{"formula": "gaseous S(OH)(OtBu)", "case": "name: (tert-butoxo)(hydroxo)sulfur", "xc": "ωB97M-V//ωB97X-D3(BJ)", "S 3p character of the vertically ionized orbital [%]": 76, "O 2p character of the vertically ionized orbital [%]": 15, "C 2p character of the vertically ionized orbital [%]": 4, "root-mean-square orbital radius r_rms of the electron removed by vertical ionization [Å]": 1.5}